{"formula": "m-ZrO2", "case": "germanium substitutional on zirconium next to the fluorine interstitial", "xc": "PBE0", "remark": "Ge_Zr–F_i can rearrange into a lower defect; F_i can rearrange into a lower defect", "complex binding energy for Ge_{Zr}^{×} + F_{i}′ ⇌ (Ge_{Zr}-F_{i})′ (energy released on pairing) [eV]": 0.26, "complex binding energy for Ge_{Zr}′′ + F_{i}′ ⇌ (Ge_{Zr}-F_{i})′′′ (energy released on pairing) [eV]": -0.02}
{"formula": "HfZrO4", "sg": "Pc", "case": "aluminum substitutional on zirconium next to a lanthanum substitutional on hafnium, ordered alloy", "xc": "PBE0", "remark": "the host may rearrange around Al_Zr–La_Hf(+2); the host may rearrange around Al_Zr(+1); the host may rearrange around La_Hf(+1)", "complex binding energy for Al_{Zr}^{•} + La_{Hf}^{•} ⇌ (Al_{Zr}-La_{Hf})^{••} (energy released on pairing) [eV]": 1.33}
{"formula": "ferroelectric orthorhombic HfO2", "case": "titanium substitutional on hafnium next to a zirconium substitutional on hafnium", "xc": "r²SCAN", "complex binding energy for Ti_{Hf}^{•} + Zr_{Hf}^{×} ⇌ (Ti_{Hf}-Zr_{Hf})^{•} (energy released on pairing) [eV]": 0.02, "complex binding energy for Ti_{Hf}^{×} + Zr_{Hf}^{×} ⇌ (Ti_{Hf}-Zr_{Hf})^{×} (energy released on pairing) [eV]": 0.01, "complex binding energy for Ti_{Hf}′ + Zr_{Hf}^{×} ⇌ (Ti_{Hf}-Zr_{Hf})′ (energy released on pairing) [eV]": 0.02, "complex binding energy for Ti_{Hf}′′ + Zr_{Hf}^{×} ⇌ (Ti_{Hf}-Zr_{Hf})′′ (energy released on pairing) [eV]": 0.05}
{"formula": "4H-SiC", "case": "titanium substitutional on silicon next to a carbon vacancy", "xc": "HSE06", "complex binding energy for Fermi energy at the valence band edge (energy released on pairing) [eV]": 0.75, "complex binding energy for Fermi energy at mid-gap (energy released on pairing) [eV]": 1.68, "complex binding energy for Fermi energy at the conduction band edge (energy released on pairing) [eV]": 2.96, "complex binding energy for neutral pair from neutral constituents (energy released on pairing) [eV]": 1.95}
{"formula": "quartz (SiO2)", "sg": "P3221", "case": "gallium substitutional on silicon next to a gallium substitutional on silicon", "xc": "HSE06", "complex binding energy for Ga_{Si}^{×} + Ga_{Si}^{×} ⇌ (Ga_{Si}-Ga_{Si})^{×} (energy released on pairing) [eV]": 0.84, "complex binding energy for Ga_{Si}′ + Ga_{Si}^{×} ⇌ (Ga_{Si}-Ga_{Si})′ (energy released on pairing) [eV]": 0.78, "complex binding energy for Ga_{Si}′ + Ga_{Si}′ ⇌ (Ga_{Si}-Ga_{Si})′′ (energy released on pairing) [eV]": -1.22}
{"formula": "wurtzite GaN", "case": "oxygen substitutional on nitrogen next to a scandium substitutional on gallium", "xc": "r²SCAN", "complex binding energy for O_{N}^{•} + Sc_{Ga}^{×} ⇌ (O_{N}-Sc_{Ga})^{•} (energy released on pairing) [eV]": 0.35}